At the HSE06 level, SrHfP2O8 (C2/m) shows a unit-cell edge length a of 8.405 Å, a lattice constant b of 5.315 Å and a c lattice constant of 7.567 Å.
According to r2SCAN, Hf substituting for Nb in TaNbMoP3 (Amm2) (1 in 5) has a unit-cell edge length a of 3.279 Å, a lattice constant b of 3.298 Å, a c lattice constant of 17.21 Å, a ⟨d⟩ from the doped site to its 6 NNs of 2.563 Å and a relative change in mean atomic volume of 0.764 %.
According to r2SCAN, ScNi2Ge2 (I4/mmm) has a unit-cell edge length a of 3.895 Å and a c lattice constant of 9.811 Å.
At the r2SCAN level, SnZnSe2 (Pmmn) shows a unit-cell edge length a of 4.206 Å, a lattice constant b of 4.207 Å and a c lattice constant of 12.32 Å.
According to HSE06, Zr replacing Ti (Zr_Ti) in PbTi2SnO6 (Amm2) (1 in 8) has a unit-cell edge length a of 3.820 Å, a lattice constant b of 7.611 Å, a c lattice constant of 9.521 Å, a ⟨d⟩ from the doped site to its 5 NNs of 2.044 Å and a relative change in mean atomic volume of 1.211 %.
At the HSE06 level, Se substituting for Ge in CaGeO3 perovskite (Pnma) (1 in 8) shows a unit-cell edge length a of 5.328 Å, a lattice constant b of 7.489 Å, a c lattice constant of 5.286 Å, a ⟨d⟩ from the doped site to its 6 NNs of 1.983 Å and a relative change in mean atomic volume of 2.109 %.
At the r2SCAN+D3(BJ) level, TaOBr2I (C2/m) shows a unit-cell edge length a of 13.73 Å, a lattice constant b of 3.837 Å, a c lattice constant of 11.84 Å, a D_calc of 5.775 g/cm³, an avg. NN distance rNN of 2.325 Å and a cell angle beta (conventional cell) of 116.8 degrees.
At the r2SCAN level, inverse spinel NiFe2O4 (Imma) shows a unit-cell edge length a of 5.930 Å, a lattice constant b of 5.958 Å and a c lattice constant of 8.350 Å.
At the r2SCAN level, Cd replacing Al (Cd_Al) in Rh6Al2B (Fm-3m) (1 in 8) shows a unit-cell edge length a of 7.831 Å, a ⟨d⟩ from the doped site to its 12 NNs of 2.840 Å and a relative change in mean atomic volume of 0.987 %.
At the r2SCAN level, ScNi4Ga (Cmmm) shows a unit-cell edge length a of 4.798 Å, a lattice constant b of 8.173 Å and a c lattice constant of 3.979 Å.
At the r2SCAN level, Cu replacing Rh (Cu_Rh) in LaRhNiAl2 (Cmme) (1 in 6) shows a unit-cell edge length a of 6.005 Å, a lattice constant b of 6.069 Å, a c lattice constant of 9.940 Å, a ⟨d⟩ from the doped site to its 4 NNs of 2.475 Å and a relative change in mean atomic volume of -0.247 %.
At the r2SCAN+D3(BJ) level, TaSn2S4Se2 (P1) shows a unit-cell edge length a of 3.599 Å, a lattice constant b of 5.994 Å and a c lattice constant of 9.979 Å.